Calculated properties

rVV10 gives O substituting for Cl (site 1 of 2) in Bi2STeCl2 [P3m1] (1 in 8) (remark: doubtful: the moment doesn't fit the electron count, so bands are partly filled on this k-mesh) a net magnetic moment of the simulation cell (spin only) of 0.556 μB and a maximum spin magnetic moment on a single atom of 0.273 μB.
PBEsol+SOC gives a Nb-for-Cr substitution in MgCoCrS4 [Imma] (1 in 4) (remark: doubtful: the moment doesn't fit the electron count, so bands are partly filled on this k-mesh) a net magnetic moment of the simulation cell (spin only) of 10.69 μB, a maximum spin magnetic moment on a single atom of 2.850 μB and a maximum on-site orbital magnetic moment (absolute value) of 0.029 μB.
PBEsol predicts that a Cd-for-In substitution in MgAg2InF7 weberite (1 in 4) has a net magnetic moment of the simulation cell (spin only) of 1 μB and a maximum spin magnetic moment on a single atom of 0.255 μB.
PBEsol predicts that a Se-for-Cl substitution in Cs2PuCl6 [P-3m1] (1 in 18) has a net magnetic moment of the simulation cell (spin only) of 11 μB and a maximum spin magnetic moment on a single atom of 3.953 μB.
PBEsol+U gives an Au-for-vanadium substitution in orthorhombic V2O5 [Pmmn] (1 in 8) a net magnetic moment of the simulation cell (spin only) of 2 μB and a maximum spin magnetic moment on a single atom of 1.105 μB.
AM05 predicts that a neutral Mn-on-Se antisite in MnNiSe2O8 [P-3m1] (36-atom cell) (remark: not the ground state) has a net magnetic moment of the simulation cell (spin only) of 20 μB and a maximum spin magnetic moment on a single atom of 3.367 μB.
LDA predicts that a Cd-for-Ga substitution (6-fold site) in Ga2GeO5 [Pnnm] (1 in 8) (remark: doubtful) has a net magnetic moment of the simulation cell (spin only) of 0.500 μB and a maximum spin magnetic moment on a single atom of 0.120 μB.
r²SCAN+D3(BJ) predicts that an As-for-O substitution in montroydite (HgO) (1 in 16) has a net magnetic moment of the simulation cell (spin only) of 1 μB and a maximum spin magnetic moment on a single atom of 0.320 μB.
vdW-DF2 gives a C-for-As substitution (site 1 of 2) in CaAsSe3 [P1] (1 in 6) a net magnetic moment of the simulation cell (spin only) of 1 μB and a maximum spin magnetic moment on a single atom of 0.202 μB.
LDA gives Ru substituting for In in InSiTe3 [P-31m] (1 in 6) (remark: doubtful) a net magnetic moment of the simulation cell (spin only) of 0.371 μB and a maximum spin magnetic moment on a single atom of 0.119 μB.
rev-vdW-DF2 gives an Ir-for-Si substitution in Si2CN4 [Aea2] (12.5% Ir) a net magnetic moment of the simulation cell (spin only) of 1 μB and a maximum spin magnetic moment on a single atom of 0.468 μB.
r²SCAN+rVV10 gives a neutral Rb vacancy in RbMnCl2Br [I4/mcm] (40-atom cell) (remark: doubtful: the moment doesn't fit the electron count, so bands are partly filled on this k-mesh) a net magnetic moment of the simulation cell (spin only) of 0.821 μB and a maximum spin magnetic moment on a single atom of 4.480 μB.
r2SCAN gives a Ru-for-Si substitution in cubic CaSiO3 perovskite [Pm-3m] (1 in 7) a net magnetic moment of the simulation cell (spin only) of 2 μB and a maximum spin magnetic moment on a single atom of 1.140 μB.
LDA gives a Bi-for-Te substitution in KHgTlTe [F-43m] (1 in 8) a net magnetic moment of the simulation cell (spin only) of 0.983 μB and a maximum spin magnetic moment on a single atom of 0.437 μB.
HSE06 predicts that a Cd-for-Sb substitution (site 3 of 3) in a sheet of ScSb3Se4Te2 (1 in 6) (remark: doubtful: the k-mesh, or the interpolation on it, may be too coarse) has a net magnetic moment of the simulation cell (spin only) of 0.500 μB and a maximum spin magnetic moment on a single atom of 0.045 μB.
EV93 gives a W-for-vanadium substitution in alpha-Cu3V2O8 [P-1] (1 in 4) (remark: doubtful: the moment doesn't fit the electron count, so bands are partly filled on this k-mesh) a net magnetic moment of the simulation cell (spin only) of 3.567 μB and a maximum spin magnetic moment on a single atom of 0.580 μB.
PBEsol gives a neutral Ga-on-As antisite defect in Ga4P2AsSb [Pm] (32-atom cell) (remark: doubtful) a net magnetic moment of the simulation cell (spin only) of 0.146 μB and a maximum spin magnetic moment on a single atom of 0.015 μB.
HSE06+D3(BJ) predicts that a Bi-for-Mo substitution (site 2 of 3) in WMo3S7Te [Pm] (1 in 12) (remark: doubtful) has a net magnetic moment of the simulation cell (spin only) of 1 μB.
BLYP gives Mo substituting for Pt in half-Heusler TiPtGe [F-43m] (1 in 8) (remark: doubtful: the moment doesn't fit the electron count, so bands are partly filled on this k-mesh) a net magnetic moment of the simulation cell (spin only) of 3.178 μB and a maximum spin magnetic moment on a single atom of 0.630 μB.
PBEsol predicts that Sb substituting for Zn (site 2 of 5) in 15R-ZnS [R3m] (5% Sb) has a net magnetic moment of the simulation cell (spin only) of 1 μB and a maximum spin magnetic moment on a single atom of 0.267 μB.
AM05 gives a neutral F interstitial in Ca2OsInO6 [P21/c] (40-atom cell) (remark: not the ground state) a net magnetic moment of the simulation cell (spin only) of 11 μB and a maximum spin magnetic moment on a single atom of 1.755 μB.
PBEsol gives a Sc-for-Mo substitution (site 4 of 5) in a sheet of Mo5Se8Te2 (10% Sc) (remark: doubtful) a net magnetic moment of the simulation cell (spin only) of 0.333 μB and a maximum spin magnetic moment on a single atom of 0.123 μB.
LDA predicts that a neutral Al-on-P antisite defect (next to 1 Al and 3 In) in In2Al5P3Sb4 [Cm] (42-atom cell) (remark: doubtful) has a net magnetic moment of the simulation cell (spin only) of 0.213 μB and a maximum spin magnetic moment on a single atom of 0.011 μB.
r2SCAN predicts that Rh substituting for Sr in scheelite-type SrMoO4 [I41/a] (1 in 4) has a net magnetic moment of the simulation cell (spin only) of 1 μB and a maximum spin magnetic moment on a single atom of 0.709 μB.